Crystal & Case & Method & Remark & Result \\
\hline
amorphous HfO$_2$ with 6.7×10¹⁴ OH/cm² & Hf(NO3)4 adsorbed on a full inhibitor layer of aniline (bound by aniline + OH* → C6H6N* + H2O; 4.2 per nm²), 1.19 nm² cell & rev-vdW-DF2//r2SCAN+rVV10 & not checked against measurements; one patch of a glass that a learned potential made & E$_{ads}$ of the molecule (negative = bound) -0.44 eV \\
bare C54-TiSi2(001) & H2O adsorbed on a full inhibitor layer of bis(dimethylamino)dimethylsilane (bound by SiMe2(NMe2)2 → SiC4H12N* + C2H6N*; 1.3 per nm²), 1.57 nm² cell, gas at 10 Pa & transition-state theory on rev-vdW-DF2//r2SCAN+rVV10 & r2SCAN+rVV10 missed its lab check on layers' densities and losses; the slab has a lower form & base-10 logarithm of the equilibrium fractional coverage of the intact adsorbate at 250 °C, without reactions -5.5 \\